Simulation summary

compound & system & functional & remark & result \\
\hline
gaseous WCl4I2 & - & ωB97X-D3(BJ) & - & μ 0.00 D \\
ZnF$_{2}$(110) surface with one added formula unit of ZnF$_{2}$ & ligand transfer F* + HCl → Cl* + HF, which hands Cl to the added Zn atom (originally bonded to 5 F), 1.65 nm² cell & rev-vdW-DF2//r2SCAN+rVV10 & not checked against measurements; the product has a lower form & reaction energy from the separated reactants to the separated products -0.21 eV; energy change on desorption of the gaseous product 0.67 eV \\